DFT results

Q: What does r²SCAN+rVV10 shifted to the HSE06 gap give for orthorhombic TlNa<sub>3</sub>At<sub>4</sub> [Cmmm, no. 65]?
A: The direct absorption edge (α = 1 μm⁻¹) is 3.35 eV, the calculated absorption onset energy minus bandgap is 0.20 eV, the direct absorption edge (α = 10 μm⁻¹) is 3.91 eV, the α at 589 nm (direct transitions only) is 0.00 per μm and the photovoltaic efficiency limit of a 0.5 μm film from direct optical transitions is 1.8 %.

Q: What does r²SCAN shifted to the HSE06 gap give for rhombohedral boron subarsenide (B<sub>6</sub>As) [R-3m, no. 166]?
A: The direct absorption edge (α = 1 μm⁻¹) is 4.36 eV, the calculated absorption onset energy minus bandgap is 0.96 eV, the direct absorption edge (α = 10 μm⁻¹) is 4.82 eV, the α at 589 nm (direct transitions only) is 0.00 per μm and the photovoltaic efficiency limit of a 0.5 μm film from direct optical transitions is 0.1 %.

Task: estimate the r²SCAN+U shifted to the HSE06 gap result for rhombohedral VTaMg<sub>2</sub>O<sub>6</sub> [R3, no. 146].
Answer: direct absorption edge (α = 1 μm⁻¹) 3.22 eV, calculated absorption onset energy minus bandgap 0.08 eV, direct absorption edge (α = 10 μm⁻¹) 4.73 eV, α at 589 nm (direct transitions only) 0.00 per μm and photovoltaic efficiency limit of a 0.5 μm film from direct optical transitions 1.3 %

Task: estimate the r²SCAN+rVV10 shifted to the HSE06 gap result for Tl2BaI4 [Cmmm].
Answer: direct absorption edge (α = 1 μm⁻¹) 3.08 eV, calculated absorption onset energy minus bandgap 0.46 eV, direct absorption edge (α = 10 μm⁻¹) 3.69 eV, α at 589 nm (direct transitions only) 0.00 per μm and photovoltaic efficiency limit of a 0.5 μm film from direct optical transitions 4.0 %

Q: What does r²SCAN shifted to the HSE06 gap give for monoclinic AcLaK<sub>2</sub>O<sub>4</sub> [P2/m, no. 10]?
A: The direct absorption edge (α = 1 μm⁻¹) is 5.09 eV, the calculated absorption onset energy minus bandgap is 0.28 eV, the direct absorption edge (α = 10 μm⁻¹) is 5.55 eV, the α at 589 nm (direct transitions only) is 0.00 per μm and the photovoltaic efficiency limit of a 0.5 μm film from direct optical transitions is 0.0 %.

Q: What does r²SCAN+rVV10 shifted to the HSE06 gap give for triclinic KC<sub>2</sub>O<sub>4</sub>N<sub>5</sub>·2H<sub>2</sub>O [P1, no. 1]?
A: The direct absorption edge (α = 1 μm⁻¹) is 3.86 eV, the calculated absorption onset energy minus bandgap is 0.04 eV, the direct absorption edge (α = 10 μm⁻¹) is 3.86 eV, the α at 589 nm (direct transitions only) is 0.00 per μm and the photovoltaic efficiency limit of a 0.5 μm film from direct optical transitions is 0.1 %.

Q: What does r²SCAN+rVV10 shifted to the HSE06 gap give for RbKTiCl6 [P312]?
A: The direct absorption edge (α = 1 μm⁻¹) is 3.70 eV, the calculated absorption onset energy minus bandgap is 0.02 eV, the direct absorption edge (α = 10 μm⁻¹) is 3.73 eV, the α at 589 nm (direct transitions only) is 0.00 per μm and the photovoltaic efficiency limit of a 0.5 μm film from direct optical transitions is 0.5 %.

Task: estimate the r²SCAN+U shifted to the HSE06 gap result for orthorhombic Mn<sub>2</sub>Ca<sub>4</sub>O<sub>7</sub> [Cmce, no. 64].
Answer: direct absorption edge (α = 1 μm⁻¹) 3.79 eV, calculated absorption onset energy minus bandgap 0.08 eV, direct absorption edge (α = 10 μm⁻¹) 4.28 eV, α at 589 nm (direct transitions only) 0.00 per μm and photovoltaic efficiency limit of a 0.5 μm film from direct optical transitions 0.3 %

Q: What does r²SCAN shifted to the HSE06 gap give for tetragonal calcium zirconium trioxide (CaZrO<sub>3</sub>) [I4/mcm, no. 140]?
A: The direct absorption edge (α = 1 μm⁻¹) is 5.71 eV, the calculated absorption onset energy minus bandgap is 0.35 eV, the direct absorption edge (α = 10 μm⁻¹) is 5.93 eV, the α at 589 nm (direct transitions only) is 0.00 per μm and the photovoltaic efficiency limit of a 0.5 μm film from direct optical transitions is 0.0 %.

Q: What does r²SCAN+rVV10 shifted to the HSE06 gap give for triclinic C<sub>4</sub>H<sub>7</sub>K<sub>3</sub>O<sub>12</sub>P<sub>2</sub> [P-1, no. 2]?
A: The direct absorption edge (α = 1 μm⁻¹) is 7.18 eV, the calculated absorption onset energy minus bandgap is 0.31 eV, the direct absorption edge (α = 10 μm⁻¹) is 7.84 eV, the α at 589 nm (direct transitions only) is 0.00 per μm and the photovoltaic efficiency limit of a 0.5 μm film from direct optical transitions is 0.0 %.

Task: estimate the r²SCAN+rVV10 shifted to the HSE06 gap result for triclinic C<sub>13</sub>H<sub>19</sub>ClGeN<sub>2</sub> [P-1, no. 2].
Answer: direct absorption edge (α = 1 μm⁻¹) 2.87 eV, calculated absorption onset energy minus bandgap 0.01 eV, direct absorption edge (α = 10 μm⁻¹) 2.93 eV, α at 589 nm (direct transitions only) 0.00 per μm and photovoltaic efficiency limit of a 0.5 μm film from direct optical transitions 6.1 %

Q: What does r²SCAN+U+rVV10 shifted to the HSE06 gap give for MoBr3 [P63/mcm]?
A: The direct absorption edge (α = 1 μm⁻¹) is 3.22 eV, the calculated absorption onset energy minus bandgap is 0.10 eV, the direct absorption edge (α = 10 μm⁻¹) is 3.41 eV, the α at 589 nm (direct transitions only) is 0.00 per μm and the photovoltaic efficiency limit of a 0.5 μm film from direct optical transitions is 2.6 %.

Task: estimate the r²SCAN+rVV10 shifted to the HSE06 gap result for RbPCl4 [#12].
Answer: direct absorption edge (α = 1 μm⁻¹) 4.55 eV, calculated absorption onset energy minus bandgap 0.13 eV, direct absorption edge (α = 10 μm⁻¹) 4.79 eV, α at 589 nm (direct transitions only) 0.00 per μm and photovoltaic efficiency limit of a 0.5 μm film from direct optical transitions 0.0 %

Task: estimate the r²SCAN+rVV10 shifted to the HSE06 gap result for rhombohedral MgPbAg<sub>2</sub>Cl<sub>6</sub> [R3, no. 146].
Answer: direct absorption edge (α = 1 μm⁻¹) 4.62 eV, calculated absorption onset energy minus bandgap 0.21 eV, direct absorption edge (α = 10 μm⁻¹) 5.10 eV, α at 589 nm (direct transitions only) 0.00 per μm and photovoltaic efficiency limit of a 0.5 μm film from direct optical transitions 0.0 %

Task: estimate the r²SCAN shifted to the HSE06 gap result for orthorhombic BeBaS<sub>2</sub> [Ama2, no. 40].
Answer: direct absorption edge (α = 1 μm⁻¹) 4.04 eV, calculated absorption onset energy minus bandgap 0.26 eV, direct absorption edge (α = 10 μm⁻¹) 4.26 eV, α at 589 nm (direct transitions only) 0.00 per μm and photovoltaic efficiency limit of a 0.5 μm film from direct optical transitions 0.0 %

Task: estimate the r²SCAN shifted to the HSE06 gap result for orthorhombic MoIn<sub>2</sub>Ba<sub>3</sub>O<sub>9</sub> [Immm, no. 71].
Answer: direct absorption edge (α = 1 μm⁻¹) 3.45 eV, calculated absorption onset energy minus bandgap 0.50 eV, direct absorption edge (α = 10 μm⁻¹) 3.84 eV, α at 589 nm (direct transitions only) 0.00 per μm and photovoltaic efficiency limit of a 0.5 μm film from direct optical transitions 2.1 %